First-principles data

Q: What does MEAM (force field) give for orthorhombic Cr2Fe (space group Fmmm, orthorhombic) (remark: without LO-TO splitting)?
A: The top optical phonon is 253 cm-1.

Task: estimate the EAM (force field) result for orthorhombic CoNi5Pd2 (space group Immm, orthorhombic) (remark: without LO-TO splitting).
Answer: top optical phonon 301 cm-1

Q: What does PET-OMAD-S (machine-learned potential) give for monoclinic Al6As5P (space group Cm, monoclinic) (remark: without LO-TO splitting)?
A: The top optical phonon is 402 cm-1.

Task: estimate the EAM (force field) result for Fe4Co5 (space group I4/mmm) (remark: without LO-TO splitting).
Answer: top optical phonon 293 cm-1

Task: estimate the MEAM (force field) result for tetragonal PtV7 (space group I4/mmm, tetragonal) (remark: without LO-TO splitting).
Answer: top optical phonon 260 cm-1

Task: estimate the Stillinger-Weber (force field) result for rhombohedral CdHg3Se2Te2 (space group R3m, rhombohedral) (remark: without LO-TO splitting).
Answer: top optical phonon 240 cm-1

Q: What does r2SCAN meta-GGA give for Ir2Co3 (space group I4/mmm) (remark: doubtful; without LO-TO splitting)?
A: The top optical phonon is 232 cm-1.

Task: estimate the PET-OMat-S (machine-learned potential) result for tetragonal Al4CuTi5 (space group P4/mmm, tetragonal) (remark: without LO-TO splitting).
Answer: top optical phonon 298 cm-1

Q: What does GGA-PBEsol give for orthorhombic Mg2ScSn3 (space group Cmmm, orthorhombic) (remark: without LO-TO splitting)?
A: The top optical phonon is 215 cm-1.

Q: What does GGA-PBEsol give for orthorhombic Co5Pt6W (space group Cmmm, orthorhombic) (remark: without LO-TO splitting)?
A: The top optical phonon is 256 cm-1.

Task: estimate the r2SCAN+D3(BJ) result for monoclinic S4Se2TiZr2 (space group Cm, monoclinic) (remark: without LO-TO splitting).
Answer: top optical phonon 344 cm-1

Q: What does PET-OMat-S (machine-learned potential) give for rhombohedral C3Si4Sn (space group R3m, rhombohedral) (remark: without LO-TO splitting)?
A: The top optical phonon is 787 cm-1.

Task: estimate the MACE-MPA-0+D3(BJ) (machine-learned potential) result for rhombohedral I2OTh (space group R3m, rhombohedral) (remark: without LO-TO splitting).
Answer: top optical phonon 325 cm-1

Q: What does PET-OMat-S (machine-learned potential) give for tetragonal Au5Cu4Mg (space group P4/mmm, tetragonal) (remark: without LO-TO splitting)?
A: The top optical phonon is 242 cm-1.

Q: What does SevenNet-0 (machine-learned potential) give for tetragonal Ge2Hf2Ru (space group P4/mbm, tetragonal) (remark: without LO-TO splitting)?
A: The top optical phonon is 252 cm-1.

Task: estimate the GGA-PBEsol result for tetragonal GeSc5Te4 (space group I4/m, tetragonal) (remark: without LO-TO splitting).
Answer: top optical phonon 254 cm-1